First-principles data

[binary-encounter-Bethe (BEB) theory on G0W0 levels//ωB97X-D3(BJ)] gaseous AlH(OMe)2, name: hydridodimethoxoaluminium (remark: not checked against measurements): electron-impact ionization rate coefficient (Maxwellian electrons, kT = 2 eV) = 2.1e-16 m³/s, electron-impact ionization rate coefficient (Maxwellian electrons, kT = 3 eV) = 2e-15 m³/s, electron-impact ionization rate coefficient (Maxwellian electrons, kT = 5 eV) = 1.5e-14 m³/s, electron-impact ionization rate coefficient (Maxwellian electrons, kT = 10 eV) = 8.2e-14 m³/s
[harmonic transition-state theory on rev-vdW-DF2] reaction Si2Cl6* → 2 SiCl3* on Ni/Si-terminated NiSi(111) precovered with 2.6 PF3 per nm², slab area 1.16 × 10⁻¹⁴ cm² per cell (remark: this method missed its lab check on clean surfaces' barriers; only an estimate, as no saddle converged; may be too fast, as any rise to the separated fragments isn't counted; further bonds break past the saddle): log10 of the forward rate constant in s⁻¹ (200 °C) = -2.0, log10 of the forward rate constant in s⁻¹ (300 °C) = 0.4, log10 of the forward rate constant in s⁻¹ (400 °C) = 2.0, log10 of the reaction probability per collision from the gas (300 °C, if the layer doesn't block it) = -13.0
[HISS] hafnium zirconate (space group #7), substitutional sulfur on the oxygen site, 2Hf+1Zr-coordinated O site (mean 2.11 Å), net spin polarization 1 μB in the +3 charge state and 0 μB in the +2 charge state, +3 state taken in its metastable configuration (remark: one charge is never the lowest (negative U); such values missed their lab check): emission width at 0 K (electron capture at charge +3) = 0.61 eV
[LAK] Ta site occupied by Al in a stack of amorphous Ta2O5 between two TiN(001) contacts with an extra 5.2 O per nm², 2.8 angstrom from the electrode's outer atomic plane at interface no. 1, bonding partners 1 N and 6 O, 8.6×10¹³ per square centimetre (remark: one site in one model): number of Bader electrons that the electrode gains from the defect = -0.70, Bader charge of the Al atom = 2.60 e
[LAK on r2SCAN geometries] amorphous In-Ga-O with In:Ga = 2:1, H atom (of a hydroxyl; nearest O at 1.006 and 1.50 Å; its O has In at 2.15 Å (which has 5 O), In at 2.18 Å (7 O), In at 2.32 Å (5 O)) at interstitial H (charge -1; as a hydroxyl; nearest metals Ga at 2.4 Å, In at 2.5 Å, In at 2.7 Å, In at 2.7 Å and In at 2.8 Å) (remark: such values missed their lab check, which had only other elements; a learned potential made the glass; metals trap two of the electrons, and in HSE06 such forms are almost never as stable as charge +1): quadrupole coupling C_Q of ²H = 0.163 MHz, field-gradient asymmetry η = 0.03
[RPBE//rev-vdW-DF2] the reaction Rh(hfac)(CO)2* → Rh(CF3C(O)CC(CF3)O)(CO)2* + H* on Rh(211) precovered with 5.6 Al per nm², 1.78 nm² cell, hfac: hexafluoroacetylacetonate (remark: it may split as it lands; the barrier may be too low, as DFT didn't follow the whole path): activation barrier from the adsorbed reactant = 2.51 eV
[TASK] SiO2 on pseudomorphic Si0.75Ge0.25(001) with the in-plane lattice constant of Si, Si dangling bond (backed by two Si and one Ge, a model of the Pb1 centre) with B in place of the Si near the interface, 1.0 angstroms inside the Si0.75Ge0.25 from interface 1 (remark: one site in one model; the same calculation in HSE06 missed its lab check): transition level above valence band of Si0.75Ge0.25 (0/-1) = 0.78 eV
[r2SCAN+rVV10] initially adsorbate-free β-Si3N4(0001) surface in a rearranged configuration, carrying adsorbed H at 4.0/nm², removal of one surface atom as NH3(g), periodic surface cell, 1.50 nm² in area (remark: not checked against measurements; an upper bound): removal energy (at the easiest site found, with any ligands taken from the surface) = 6.80 eV
[HSE06 hybrid DFT] monoclinic hafnium(IV) oxide, substitutional magnesium on the hafnium site neighboring substitutional silicon on the hafnium site, charge -1, spin 1/2, about C1 symmetry, nucleus: Hf with 7 O at 2.00 to 2.26 Å, 2.2 Å from the atom with the most spin (remark: this charge is never the stable one; the isotropic part lacks core polarization): principal ¹⁷⁷Hf hyperfine value (smallest in size) = -19.9 MHz, principal ¹⁷⁷Hf hyperfine value (middle in size) = -21.0 MHz, principal ¹⁷⁷Hf hyperfine value (largest in size) = -22.4 MHz
[HISS] near-interface Ga dangling bond (3 × N back bonds) with NH2 added, SiO2 on polar GaN faces, distance from interface 1 0.7 Å, within GaN, (0001) Ga-face in contact with SiO2 (remark: one site in one model; a metastable level in HSE06; a lower structure may be missing; the passivant also bonds to other atoms; its depth differs with its charge; the same calculation in HSE06 missed its lab check): transition level above valence band of GaN (+2/+1) = 1.32 eV, transition level above valence band of GaN (+1/0) = 0.85 eV
[ωB97M-V/SMD//B3LYP-D4] breaking of the Si-N bond by H2F3⁻(aq) in SiN_x modeled as the cluster Si(NH2)2(OH)-N(SiH3)2, explicit solvation by 3 further H2O, 1 mol dm⁻³ etchant, by an associative mechanism (remark: this method missed its lab check; in ωB97M-V/SMD it lies below a neighboring minimum, so is no barrier from that side): Gibbs energy of the fourth transition state relative to the separated reactants (H transfer, 25 °C) = -12.6 kJ/mol, Gibbs energy of the fifth transition state relative to the separated reactants (H transfer, 25 °C) = -11.4 kJ/mol
[PBE0-D3(BJ) on r2SCAN+rVV10 geometries] amorphous SiO2 structure of typical density obtained via bond-switching moves, one HCl molecule, at one cell's bottleneck, in a ring of 9 Si and 9 O atoms, centred 1.92 Å from the nearest atom of the undisturbed glass, closest contact H to O 2.20 Å (remark: not checked against measurements; the glass is a bond-switching model): barrier to permeation (highest point of the easiest path through the glass, relative to the free gas) = 1.37 eV, barrier to diffusion (highest point of the easiest path through the glass, relative to the lowest site) = 1.80 eV
[RPBE] diffusion of the pair of substitutional Cu and a vacancy on Al sites along the Σ3 (111)[1-10] symmetric tilt grain boundary in CsCl-type RhAl (remark: not checked against measurements): migration barrier (along [1-10]) = 1.98 eV, migration barrier (along [11-2]) = 1.98 eV, migration barrier in the easiest direction minus the bulk's = -0.26 eV, migration barrier in the easiest direction minus the bulk's, plus the segregation energy = -0.90 eV
[r2SCAN+rVV10] fluorinated wurtzite ZnO (10-10) surface carrying 11.9 F atoms per nm², etch step HF(g) → F (on 3 Zn) + H (on 1 O), with the surface's O-Zn parted (HF splitting its H-F bond, starting over Zn and O), simulation box with 1.34 nm² in-plane area (remark: the saddle covers only a later part of the step; the surface is metastable, as it has a lower form): zero-point correction to the activation barrier (from the start of the path) = 0.01 eV, zero-point correction to the transition-state energy (relative to the separated reactants) = 0.08 eV
[r2SCAN+rVV10] fluorinated (-111) facet of m-ZrO2 carrying 18.0 F per square nanometre, ligand transfer F* + AlCl3 → Cl* + AlFCl2, which hands Cl to a top Zr atom (originally bonded to 5 F and 3 O), periodic surface cell, 1.33 nm² in area (remark: not checked against measurements; the starting site has a lower form; the surface is metastable, as it has a lower form): energy of the most strongly bound state found (relative to the separated reactants) = -1.77 eV, reaction energy (from the most strongly bound state found to the separated products) = 1.94 eV
[TASK on r2SCAN+rVV10 geometries] 2H-WSe2 (P63/mmc) doped on the W site to V/(V + W) = 12.5% (2.0×10²¹ cm⁻³), layered bulk, neutral dopants in a periodic supercell, undoped r2SCAN+rVV10 lattice parameters, without SOC (remark: not checked against measurements): mean energy of the majority-spin V d level in the valence band (above the valence band edge) = -0.94 eV, bottom of the majority-spin V d level in the valence band (above the valence band edge) = -1.24 eV, top of the majority-spin V d level in the valence band (above the valence band edge) = -0.35 eV, filling of the majority-spin V d level in the valence band = 99 %, share on V of the majority-spin V d level in the valence band = 34 %